Simulation summary

Within r²SCAN+DMFT at 600 K with a fixed double counting, MoNbO4 (Cmmm, no. 65) (double counting: fixed, bands: r2scan, kelvin: 600) is found to have a sensitivity of the electrical resistivity to a factor-of-ten decrease in the assumed scattering rate of 80 %. Within strained cells' levels (r²SCAN, without spin-orbit coupling), Ga2BiS4 (P4/nnc, no. 126) (temperature: 600, bands: hse06, carriers: electrons, doping: 19) is found to have a CBM deformation potential E_def of 1.5 eV.